{"compound": "ordered Hf₀.₅Zr₀.₅O₂", "space_group": "Pc, no. 7", "system": "V(O)-V(O) associate, on the O site with 2 Hf + 1 Zr neighbours at a mean 2.11 Å and the O site with 2 Hf + 2 Zr neighbours at a mean 2.19 Å, net spin 0 μB at charge -2 and 1 μB at charge -3", "method": "HSE", "remark": "one charge is never the lowest (negative U); such values missed their lab check", "E_rel (q = -2, from the q = -3 geometry) [eV]": 0.85, "mean number of phonons emitted (Huang–Rhys factor) on relaxing in charge state -2 from the charge -3 geometry": 23, "effective vibrational energy ħΩ of the charge -2 state along the -2/-3 configuration coordinate [meV]": 28, "E_rel (q = -3, from the q = -2 geometry) [eV]": 0.61, "mean number of phonons emitted (Huang–Rhys factor) on relaxing in charge state -3 from the charge -2 geometry": 15, "effective vibrational energy ħΩ of the charge -3 state along the -2/-3 configuration coordinate [meV]": 28}
{"compound": "TaI* dissociation to Ta* + I* on Si-precovered (15.7 nm⁻²) Si-terminated TaSi₂(101̄2)", "system": "lateral cell area: 1.53 nm²", "method": "RPBE//rev-vdW-DF2", "remark": "the surface itself rearranges; counts from the reactant's rearranged layer; the top may be too high, as its layer is in a higher form than the reactant's; the layer is metastable", "transition-state destabilization relative to the clean surface, both energies referenced to the gas (positive = less stable) [eV]": -1.16}
{"compound": "reaction CoCl₂* + H* -> CoCl* + HCl* on silicon-terminated CoSi₂(111) precovered with 10.8 H/nm²", "system": "lateral cell area: 1.12 nm²", "method": "harmonic transition-state theory on r2SCAN+rVV10//rev-vdW-DF2", "remark": "the same calculation in rev-vdW-DF2 missed its lab check on clean surfaces' barriers; the layer rearranges into a higher form than its reference, and a lower one may exist; the barrier may be too low, as DFT didn't follow the whole path", "log10 of the forward rate constant in site⁻¹ s⁻¹ at 200 °C and unit coverages": -1.4, "log10 of the forward rate constant in site⁻¹ s⁻¹ at 300 °C and unit coverages": 1.2, "log10 of the forward rate constant in site⁻¹ s⁻¹ at 400 °C and unit coverages": 3.1, "base-10 logarithm of the per-site reverse rate constant in s⁻¹ at 300 °C and unit coverages": 9.4}
{"compound": "monolayer MoS₂ with Cl substituting for S at 1.4 per nm²", "system": "recoil ejection of Mo from the surface, outward normal kick, Mo site with 5 Mo-S and 1 Mo-Cl bonds to the surface, 1.77 Å down from the uppermost atom, 1.40 nm² surface cell at 0 K", "method": "r2SCAN molecular dynamics", "remark": "not checked against measurements; it probably has to squeeze past another atom; from the kinematics of one elastic head-on hit from behind, so not a sputtering threshold", "minimum incident He ion energy to reach the recoil threshold [eV]": 99.4, "minimum incident Ne ion energy to reach the recoil threshold [eV]": 26.6, "minimum incident Ar ion energy to reach the recoil threshold [eV]": 18.4, "minimum incident Kr ion energy to reach the recoil threshold [eV]": 15.4, "minimum incident Xe ion energy to reach the recoil threshold [eV]": 15.7, "threshold incident electron energy E_th for knock-on ejection [keV]": 461}
{"compound": "an extra Co atom in amorphous La2Hf2O7", "system": "charge +3, Fermi level at mid-gap, mean over cells' lowest sites", "method": "r2SCAN+rVV10 on r2SCAN geometries", "remark": "not checked against measurements; a learned potential made the glass; the glass settled further in some cells", "solution energy with bulk cobalt as the reference state [eV]": 1.57, "insertion energy relative to an isolated Co atom [eV]": -3.32}
{"compound": "bare WO₃(001) slab of the monoclinic polymorph", "system": "reaction TiCl4 → TiCl3* + Cl* (dissociative adsorption), lateral cell area of 1.08 nm²", "method": "transition-state theory on RPBE//r2SCAN+rVV10", "remark": "r2SCAN+rVV10 missed its lab check on barriers", "log10 of the reaction rate per free site in s⁻¹ from the gas at 1 Torr and 200 °C": -10.9, "log10 of the reaction rate per free site in s⁻¹ from the gas at 1 Torr and 300 °C": -8.9, "log10 of the reaction rate per free site in s⁻¹ from the gas at 1 Torr and 400 °C": -7.5}
{"compound": "gas-phase ion-pair formation e⁻ + ScCl3(PMe3) → ScCl2(PMe3)⁺ + Cl⁻ + e⁻", "method": "B2GP-PLYP-D3(BJ)//ωB97X-D3(BJ)", "remark": "not checked against measurements", "0 K thermochemical limit for the reaction [eV]": 7.71}
{"compound": "monoclinic HfO₂", "space_group": "P2₁/c, no. 14", "system": "Ti(Hf)-Nᵢ associate, charge +2, spin 1/2, about C1 symmetry, nucleus: Hf with 7 O at 2.03 to 2.29 Å and 1 N at 2.93 Å, 2.93 Å from the atom with the most spin", "method": "HSE", "remark": "the isotropic part lacks core polarization", "¹⁷⁷Hf principal hyperfine coupling constant (smallest in magnitude) [MHz]": 17.7, "¹⁷⁷Hf A-tensor eigenvalue of intermediate magnitude [MHz]": 17.8, "¹⁷⁷Hf principal hyperfine coupling constant (largest in magnitude) [MHz]": 22.0}
{"compound": "O in-diffusion at the Si/Ti-terminated C54-TiSi₂(131) surface", "system": "axes a < b < c, 1.4 O atoms/nm², from its most stable site up to 2.15 Å deep to that 2.15 to 4.3 Å deep", "method": "BEEF-vdW on rescaled rev-vdW-DF2 geometries", "remark": "not checked against measurements; run without spin, though it may be magnetic; a lower route may have been missed; not the effective barrier, as the route passes a lower minimum that would trap the atom", "energy of the saddle point relative to the starting site, without zero-point energy [eV]": 1.14}
{"compound": "rhombohedral LaAlO₃", "space_group": "R3̄c, no. 167", "system": "Si(Al)-V(Al) associate, charge -2, atom: O with 1 Si at 1.71 Å and 4 La at 2.46 to 2.72 Å, 1.7 Å from the defect", "method": "PBEsol ΔSCF on r2SCAN geometries", "remark": "such values missed their lab check", "ΔBE(O 1s) vs. defect-free bulk [eV]": -0.39}
{"compound": "zircon-type ZrSiO₄", "system": "P(Si)-V(Zr) associate, lowest-energy structure taken separately for each charge", "method": "r²SCAN", "remark": "not checked against measurements", "ΔV_rel (q = -3, E_F = E_V) [Å³]": 8.0, "relaxation volume in charge state -3 with the Fermi level at the conduction band minimum [Å³]": -5.2, "linear strain dependence of the formation energy under in-plane biaxial tension on (001), defect charge -3, Fermi level pinned at the valence band edge [meV/%]": -125, "strain derivative of the defect formation energy for uniaxial stress along [100] (tensile strain positive), charge state -3, E_F at the VBM, minimum over defect orientations [meV/%]": -79, "strain coefficient of the formation energy (tension positive) for uniaxial loading along [100] with free lateral relaxation, most positive over orientations, charge -3, Fermi level at E_V [meV/%]": -40}
{"compound": "aqueous cleavage of the In-N bond of In(OH)F(H₂O)-NHIn(OH)₂(H₂O) (a cluster model of InN) by H₂O₂ (keeping its O-O bond)", "system": "pathway with the entering group first bound to the metal, at 1 M etchant with 3 more explicit waters", "method": "PBE0-D3(BJ)/SMD//B3LYP-D4", "remark": "this method missed its lab check; the change with temperature is unreliable; the metal has fewer neighbors than in many solids, so may react far more easily than its film; the metal may hold too few waters; ωB97M-V's barriers on metals are below measured ones; forms with a further bridge, which can be much lower, were left out", "base-10 logarithm of the per-bond Eyring rate in s⁻¹ at 80 °C and an etchant concentration of 1 mol L⁻¹": 3.6}